First-principles data

HSE06 ΔSCF on r2SCAN+rVV10 geometries gives a surface Hf atom (bonded to 6 O, and to F of the adsorbate; 0.9 Å below the adsorbate-free surface's top heavy atom; one of 2 alike) beside reacted hexafluorobutadiene (split into C4F5 (on Hf and O) and F (on Hf)) on bare (1̄11) surface of monoclinic HfO₂ (at a coverage of 0.76/nm²) (remark: its lab check passed, but had no case like this; its calibration, in a metal, may not carry over; other products may be lower; less sure for a transition metal in a compound) a Hf 4f7/2 binding energy (referenced to the vacuum level of the adsorbate-free surface, calibrated to one measured line) of 21.71 eV.